## CaZn<sub>3</sub>Fe<sub>8</sub>O<sub>16</sub> in C2, (1 0 0) face
r²SCAN+U results
remark: may be polar
γ<sub>surf</sub>: 1.17 J m⁻²

## Li<sub>4</sub>BeSe<sub>3</sub> in I4<sub>1</sub>/a, (1 0 3) face
r2SCAN results
remark: perhaps lowered by a distortion
γ<sub>surf</sub>: 0.28 J m⁻²